Calculated properties

Nb₃MoRu₂(010) surface (Cmmm, #65), 13.4-Å-thick slab by PBEsol -> calculated band gap 0.00 eV
AgCdHgBSe₄ (I-4, #82) by r²SCAN -> Debye temperature (elastic) 198.8 K